[HSE06-D3(BJ)//r²SCAN+rVV10 with a CCSD(T) cluster correction] α-cristobalite SiO2(101) with 4.9 single silanols per nm², reaction O-SiH2(NEt2)* + H2 → O-SiH3* + HNEt2 (co-reactant's ligand exchange; following O-H* + SiH2(NEt2)2 → O-SiH2(NEt2)* + HNEt2; the grafted Si is bonded to one O of the surface), 1.63 nm² cell (remark: not checked against measurements): adsorption energy before reaction (negative if bound) = -0.05 eV, reaction energy (from the separated reactants to the separated products) = 0.95 eV, reaction energy (from the separated reactants to the adsorbed products, before desorption) = 0.38 eV, desorption energy of the gaseous product = 0.56 eV